## amorphous InGaZnO₄ with a low mass density of 5.53 g cm⁻³, In atom (bonded to 6 O at 2.05 to 2.34 Å), defect-free, melt-quenched sample 5
LAK on r2SCAN geometries results
remark: such values missed their lab check, which had only other elements; a learned potential made the glass
¹¹⁵In quadrupole coupling C_Q (eQV_zz/h): 141 MHz